Calculated properties

## CuAu-ordered Ga2SbAs (P-4m2)
r²SCAN results
remark: doubtful: it includes the strain energy of another functional's geometry
mixing enthalpy with respect to F-43m GaSb and F-43m GaAs: 36.14 meV atom⁻¹

## ordered GaSb0.25As0.75 (P-43m, #215)
SCAN results
remark: doubtful: it includes the strain energy of another functional's geometry
mixing enthalpy with respect to F-43m GaSb and F-43m GaAs: 26.25 meV atom⁻¹